DFT results

We ran PBEsol on a neutral O vacancy (site 4 of 4) in TiSi3O8 [P3] (36-atom cell, from the pure elements) and found that its E_form is 5.39 eV.
When the (100) surface of VW2GeSi5 [Fmm2] (6.8 Å film) is calculated with PBEsol, the WF is 4.32 eV.
When CrWB(001) surface [Pnma, orthorhombic] (10.6 Å film) is calculated with HSE06 (remark: doubtful: it includes the strain energy of another functional's geometry), the specific surface energy is 3.91 J m-2.
When a neutral vacancy on the Al sublattice (VAl) (site 2 of 3) in Al3Ir4Fe [P4/mmm, tetragonal] (32-atom cell, from the pure elements) is calculated with HSE06 (remark: doubtful: it includes the strain energy of another functional's geometry), the E_form is 2.81 eV.
We ran SG4 on a neutral La-on-In antisite in LaPd9In2 [P4/mmm] (24-atom cell) and found that its average DOS within approximately ±0.4 eV of the Fermi level is 0.556 states/eV per atom.
We ran SevenNet-l3i5 (machine-learned potential) on SnGe3Si3C [Pm, monoclinic] and found that its bulk elastic modulus is 74 GPa.
When CsRb2Au3Sb2 [C2/m] is calculated with HSE06, the onset energy of strong light absorption (abs. coeff. 10/μm) is 2.167 eV, the power reflection coefficient at 589 nm is 37.24 %, the n(589 nm) is 4.097, the imaginary part of the refractive index at 589 nm is 0.368, the n(193 nm) is 1.278 and the imaginary part of the refractive index at 193 nm is 1.444.
We ran r2SCAN on Mn substituting for Cu in Sr2IrCuO6 [I4/m] (1 in 5) (remark: not the ground state) and found that its unit cell dimension a is 5.396 Å, its lattice constant c is 8.388 Å, its doped-site bond distance d_avg, averaged over the 4 nearest neighbours is 1.906 Å and its volume change per atom is -0.087 %.
We ran PET-MAD-S 1.6 (machine-learned potential) on neutral antisite Si on the Ge sublattice (SiGe) (site 2 of 2) in Si4CGe3 [Pmm2, orthorhombic] (32-atom cell, from the pure elements) and found that its E_form is -0.02 eV.
We ran r2SCAN+D3(BJ) on Nb2PdS3Se3 [Cm, monoclinic] and found that its average DOS within approximately ±0.2 eV of the Fermi level is 0.159 states/eV per atom.
We ran vdW-DF2 on a neutral vacancy on the Ba sublattice (VBa) in TaCo2LaBa2O8 [P4/mmm, tetragonal] (28-atom cell) and found that its average DOS within approximately ±0.4 eV of the Fermi level is 0.454 states/eV per atom, its near-EF spin polarization is -57.58 %, its total magnetic moment per cell is 10.09 μB and its maximum site-projected spin moment is 2.177 μB.
We ran LDA on a neutral vacancy on the O sublattice (VO) (next to 1 Co and 2 Rh) in CoRh2IrO8 [Cmmm, orthorhombic] (24-atom cell, from the pure elements) (remark: doubtful: it includes the strain energy of another functional's geometry) and found that its E_form is 3.22 eV.